{"formula": "Tm2MgC", "sg": "No. 166", "xc": "r²SCAN", "heat of formation [eV atom⁻¹]": -0.4}
{"formula": "Th2Pd", "sg": "No. 140", "xc": "r²SCAN", "heat of formation [eV atom⁻¹]": -0.5}
{"formula": "Mg4HgS5", "sg": "No. 12", "xc": "r2SCAN+rVV10", "heat of formation [eV atom⁻¹]": -1.4}
{"formula": "VSO4", "sg": "Cmcm", "xc": "r2SCAN+U", "heat of formation [eV atom⁻¹]": -1.9}
{"formula": "eta-Ti3NiAl2O", "xc": "r²SCAN", "heat of formation [eV atom⁻¹]": -1.3}
{"formula": "Hf3C2O", "sg": "No. 12", "xc": "GGA-PBEsol", "heat of formation [eV atom⁻¹]": -1.6}
{"formula": "1T-rhodium ditelluride", "sg": "No. 164", "xc": "rev-vdW-DF2", "heat of formation [eV atom⁻¹]": -0.4}
{"formula": "Y2SiTe", "sg": "No. 166", "xc": "r²SCAN", "heat of formation [eV atom⁻¹]": -1.3}